Computed values

At the r2SCAN+rVV10 level, the band of the antisymmetric deformation of CH3 bonded to C (mixed with the scissor of CH2 bonded to C and N; 7 modes per cell) at the reacting site after the step Si-H* + Hf(NEtMe)4 → Si-Hf(NEtMe)3* + HNEtMe on H–Si(111) (one Si–H bond per surface Si) (in-plane cell area of 1.2 nm²) (remark: not checked against measurements; this method's intensities are noisy on Si and Ge, and weak ones by twofold or more; the product may have lower forms) shows an infrared intensity (per cell, field normal to the surface) of 0.9 km/mol.
At the PBEsol level, the band of the N-H stretch of NH bonded to Hf and Si (one mode per cell) at the reacting site after the step N-H* + Hf(NEtMe)4 → N-Hf(NEtMe)3* + HNEtMe on α-cristobalite SiO2(101) with 4.9 NH2 per nm² (1.6 nm² cell) (remark: not checked against measurements; one of several forms of this termination; the product may have lower forms; rough, from few k-points) shows an infrared intensity (per cell, summed over both in-plane directions) of 11 km/mol.
At the r2SCAN+rVV10 level, the band of the antisymmetric deformation of CH3 bonded to Si (6 modes per cell) at the reacting site after the step N-H* + SiMe3Cl → N-SiMe3* + HCl on (0001)-oriented β-Si3N4 with 6.0 NH2 and 6.0 NH surface species per nm² (in-plane cell area of 1.5 nm²) (remark: not checked against measurements; the product may have lower forms) shows an infrared intensity (per cell, field normal to the surface) of 5.7 km/mol.
At the r2SCAN+rVV10 level, the band of the antisymmetric N-H stretch of weakly hydrogen-bonded NH2 bonded to Al (3 modes per cell) at the reacting site after the step N-H* + HfCl4 → N-HfCl3* + HCl on (NH2 + H)/AlN(10-10) at full coverage (one NH2 atop each surface Al, one H atop each surface N) (in-plane cell area of 0.9 nm²) (remark: not checked against measurements; noisy force constants; the product may have lower forms) shows an infrared intensity (per cell, field normal to the surface) of 1.0 km/mol.
At the PBEsol level, the band of the skeletal bend at Al bonded to six O (mixed with the Al-O stretch of OH bonded to two Al and Mo; Al-O stretch of O bonded to two Al and Mo; one mode per cell) at the reacting site after the step O-H* + O-MoF5* → (O)2MoF4* + HF (earlier: MoF6 binds at O-H and loses F as HF) on hydroxylated α-Al2O3(0001) slab bearing 15.3 bridging OH per square nanometer of surface (in-plane cell area of 1.4 nm²) (remark: not checked against measurements; the product may have lower forms; less sure, as it couples to atoms that were held; rough, from few k-points) shows an infrared intensity (per cell, summed over both in-plane directions) of 8.5 km/mol.